Simulation summary

Calculations on NdOBr (neodymium oxybromide) (space group P4/nmm) with rev-vdW-DF2 yield a net spin moment of 1.00 Bohr magnetons per atom. Calculations on a neutral Ag-on-Zn antisite (next to 4 Ag, 4 Rh and 6 Zn) in Rh2AgZn3 (space group P4/mmm) (24-atom cell, from the pure elements) with HSE06 (remark: doubtful: it includes the strain energy of another functional's geometry) yield a formation energy of 1.42 eV.